First-principles data

Calculations on SnSi4C5 (space group P3m1) (+2.25% shear strain between [1-100] and [11-20]) with r2SCAN yield an electron band mass of 0.34 mₑ.
With Stillinger-Weber (force field), we obtain for rhombohedral Zn7S4Se3 (space group R3m) (R3m configuration, 14% heteroatomic pairs) a volume of 21.1 Å^3/atom.
Calculations on Pt3NiAl4 (space group R3) (+1% biaxial strain in the (0001) plane, other dimensions held) with PBEsol yield an average nearest-neighbor distance of 2.521 Å, a smallest first-neighbour distance of nickel of 2.500 Å and a distance from Ni to its farthest first-shell neighbor of 2.611 Å.
Calculations on rhombohedral Al2AsSb (space group R3m) with PET-OMAD-S (machine-learned potential) (remark: without LO-TO splitting) yield an ω_max(Γ) of 350 cm^-1.